| compound | symmetry | case | method | result | experiment |
|---|---|---|---|---|---|
| monoclinic Ni3Ga2Sb2 | C2/m | under uniaxial strain of +1.5% in the [100] direction | PBE | unit-cell edge length a 12.46 angstrom; unit-cell edge length b 3.805 angstrom; unit-cell edge length c 5.683 angstrom; crystallographic density D_x 7.621 g cm⁻³; average distance from each atom to its closest neighbor 2.449 angstrom; shortest center-to-vertex distance in the Ga coordination polyhedron 2.411 angstrom | - |
| cubic ordered Sc0.75In0.25N | Pm-3m | under an applied pressure of 5 GPa | LDA | unit-cell edge length a 4.447 angstrom; crystallographic density D_x 5.774 g cm⁻³; average distance from each atom to its closest neighbor 2.223 angstrom; shortest center-to-vertex distance in the N coordination polyhedron 2.223 angstrom; maximum first-shell bond length around nitrogen 2.223 angstrom; relative volume change -2.162 % | - |
| rhombohedral ordered Sn0.5Ge0.5Se0.5Te0.5 | R3m | -1.5% isotropic strain within the (0001) plane | PBEsol | unit-cell edge length a 4.115 angstrom; unit-cell edge length c 21.21 angstrom; crystallographic density D_x 6.372 g cm⁻³; average distance from each atom to its closest neighbor 2.831 angstrom; shortest center-to-vertex distance in the Ge coordination polyhedron 2.830 angstrom; maximum first-shell bond length around germanium 2.965 angstrom | - |
| tetragonal SrLa2Cr2O7 | I4/mmm | - | PBE+U | unit-cell edge length a 3.947 angstrom; unit-cell edge length c 20.31 angstrom | - |
| orthorhombic ordered Ge0.5Si0.5O2 | Cmmm | - | PBEsol | unit-cell edge length a 6.053 angstrom; unit-cell edge length b 6.120 angstrom; unit-cell edge length c 2.779 angstrom; crystallographic density D_x 5.313 g cm⁻³; average distance from each atom to its closest neighbor 1.806 angstrom; shortest center-to-vertex distance in the Ge coordination polyhedron 1.856 angstrom | - |
| hexagonal MoReS2Se2 | P-6m2 | +1% isotropic strain within the (0001) plane | r2SCAN+D3(BJ) | unit-cell edge length a 3.226 angstrom; unit-cell edge length c 12.58 angstrom; crystallographic density D_x 7.380 g cm⁻³; average distance from each atom to its closest neighbor 2.466 angstrom; shortest center-to-vertex distance in the S coordination polyhedron 2.416 angstrom; maximum first-shell bond length around sulfur 2.416 angstrom | - |
| KI | P63/mmc | at 3 GPa | PBE | unit-cell edge length a 4.636 angstrom; unit-cell edge length c 8.316 angstrom; crystallographic density D_x 3.561 g cm⁻³; average distance from each atom to its closest neighbor 3.389 angstrom; shortest center-to-vertex distance in the I coordination polyhedron 3.389 angstrom; maximum first-shell bond length around iodine 3.389 angstrom | KI (Fm-3m) at ambient pressure: density 3.07 g/cm³ |
| cubic KO4Cl | F-43m | under an applied pressure of 3 GPa | PBE | unit-cell edge length a 7.294 angstrom; crystallographic density D_x 2.371 g cm⁻³; average distance from each atom to its closest neighbor 1.724 angstrom; shortest center-to-vertex distance in the Cl coordination polyhedron 1.460 angstrom; maximum first-shell bond length around chlorine 1.460 angstrom; relative volume change -12.67 % | KO4Cl (cubic, F-43m) at ambient pressure: a = 7.47 Å (high-temperature phase, above 299.5 C), density 2.177 g/cm³ (613 K, X-ray density, X-ray powder diffraction) |
| tetragonal Hf3TiCN3 | P4mm | +2% isotropic strain within the (110) plane | r2SCAN | unit-cell edge length a 3.198 angstrom; unit-cell edge length c 9.145 angstrom; crystallographic density D_x 11.32 g cm⁻³; average distance from each atom to its closest neighbor 2.194 angstrom; shortest center-to-vertex distance in the C coordination polyhedron 2.192 angstrom; maximum first-shell bond length around carbon 2.295 angstrom | - |
| Hf2Zr2C3N | R-3m | - | PBEsol | unit-cell edge length a 3.265 angstrom; unit-cell edge length c 31.89 angstrom; crystallographic density D_x 9.975 g cm⁻³; average distance from each atom to its closest neighbor 2.290 angstrom; shortest center-to-vertex distance in the C coordination polyhedron 2.279 angstrom; maximum first-shell bond length around carbon 2.327 angstrom | - |
| tetragonal Y3Al2 | P4_2/mnm | - | PBE | unit-cell edge length a 8.244 angstrom; unit-cell edge length c 7.631 angstrom; crystallographic density D_x 4.107 g cm⁻³; average distance from each atom to its closest neighbor 3.006 angstrom; shortest center-to-vertex distance in the Y coordination polyhedron 3.068 angstrom; maximum first-shell bond length around yttrium 3.913 angstrom | a = 8.239, c = 7.648 Å; Y3Al2 (phase not stated): density 4.101 g/cm³ (X-ray density) |
| orthorhombic NaLaZr2O6 | Pmma | +2.4% isotropic strain within the (010) plane | r2SCAN | unit-cell edge length a 5.906 angstrom; unit-cell edge length b 8.036 angstrom; unit-cell edge length c 5.868 angstrom; crystallographic density D_x 5.251 g cm⁻³; average distance from each atom to its closest neighbor 2.159 angstrom; shortest center-to-vertex distance in the O coordination polyhedron 2.022 angstrom | - |
| YbScSi2 | Amm2 | +0.75% biaxial strain in the (100) plane | PBE | unit-cell edge length a 3.734 angstrom; unit-cell edge length b 4.245 angstrom; unit-cell edge length c 10.46 angstrom; crystallographic density D_x 5.489 g cm⁻³; average distance from each atom to its closest neighbor 2.662 angstrom; shortest center-to-vertex distance in the Si coordination polyhedron 2.427 angstrom | - |
| cubic Zn3P2 | Ia-3 | under an applied pressure of 10 GPa | r2SCAN | unit-cell edge length a 10.96 angstrom; crystallographic density D_x 5.206 g cm⁻³; average distance from each atom to its closest neighbor 2.289 angstrom; shortest center-to-vertex distance in the Zn coordination polyhedron 2.281 angstrom; maximum first-shell bond length around zinc 2.535 angstrom; relative volume change -9.688 % | Zn3P2 (P42/nmc) at ambient pressure: density 4.55 g/cm³ (288 to 298 K) |
| monoclinic ordered In0.4Ga0.6As | C2 | under uniaxial strain of -3.6% in the [100] direction | PBEsol | unit-cell edge length a 12.53 angstrom; unit-cell edge length b 5.925 angstrom; unit-cell edge length c 8.982 angstrom; crystallographic density D_x 5.535 g cm⁻³; average distance from each atom to its closest neighbor 2.477 angstrom; shortest center-to-vertex distance in the Ga coordination polyhedron 2.439 angstrom | - |
| half-Heusler NbCoSb | - | - | PBEsol | unit-cell edge length a 5.899 angstrom; crystallographic density D_x 8.853 g cm⁻³; average distance from each atom to its closest neighbor 2.554 angstrom; shortest center-to-vertex distance in the Co coordination polyhedron 2.554 angstrom; maximum first-shell bond length around cobalt 2.554 angstrom | a = 5.896 Å (half-Heusler, polycrystal, hot pressed at 1100 C, trace Nb3Sb, X-ray diffraction), density 8.853 g/cm³ (half-Heusler, polycrystal, from lattice constant, hot pressed at 1000 C, X-ray density) |